Calculated properties

1. In2Ga2BAs5 in Cm, (010) surface, 4.0 Å film: DFT (PBEsol) γ_surf 0.5 J/m2
2. Li2Nb2Se3S in P3m1, (11-20) surface, 8.6 Å film: MACE-MPA-0 (machine-learned potential) γ_surf 0.9 J/m2
3. Ti₄InC₂P in P-6m2, (11-20) facet, 4.7 Å film: DFT-LDA (remark: doubtful: it includes the strain energy of another functional's geometry) γ_surf 2.6 J/m2
4. BaCaC2O6 in P21/m, (010) surface, 10.4 Å film: r2SCAN+D3(BJ)-ATM (remark: doubtful: it includes the strain energy of another functional's geometry) γ_surf 0.9 J/m2
5. Ge₃Te₄ in C2/m, (001) facet, 12.4 Å film: hybrid DFT (HSE06) (remark: doubtful: it includes the strain energy of another functional's geometry) γ_surf 0.1 J/m2
6. nickel silicide Ni₅Si in P-62m, (10-10) facet, 14.7 Å film: DFT-LDA (remark: doubtful: it includes the strain energy of another functional's geometry) γ_surf 3.0 J/m2
7. Ti-Ni-Cu-Al compound TiNi₂CuAl₂ in Amm2, (010) facet, 6.3 Å film: hybrid DFT (HSE06) (remark: doubtful: it includes the strain energy of another functional's geometry) γ_surf 1.6 J/m2
8. Ga₃AlAs₃Sb in R3m, (11-20) facet, 4.1 Å film: DFT (r2SCAN) γ_surf 0.5 J/m2
9. zirconium niobium carbide ZrNb₂C₂ in Immm, (100) facet, 8.1 Å film: r2SCAN+SOC γ_surf 3.3 J/m2
10. Ru-Rh compound RuRh₃ in I4/mmm, (100) facet, 9.4 Å film: PET-OMAD-S (machine-learned potential) γ_surf 2.8 J/m2
11. Hf-Ag-Cu compound Hf₂AgCu in P4mm, (110) facet, 7.0 Å film: MACE-MPA-0 (machine-learned potential) γ_surf 1.6 J/m2
12. Pt-Al compound PtAl₃ in Pnma, (100) facet, 10.2 Å film: MACE-MPA-0 (machine-learned potential) γ_surf 1.4 J/m2